First-principles data

With rev-vdW-DF2, we obtain for the reaction Cu(CF3C(O)CC(CF3)O)(hfac)* → Cu(hfac)* + CF3C(O)CC(CF3)O* on Al-terminated θ-CuAl2(001) (hfac: hexafluoroacetylacetonate) (remark: the saddle has no imaginary mode on a rigid slab; the surface itself rearranges; further bonds break past the saddle) a dTS(Cu-C), breaking bond of 2.28 angstrom, a net Bader charge of the adsorbate at the transition state of -4.42 e and a zero-point energy correction to the forward activation energy of 0.02 eV.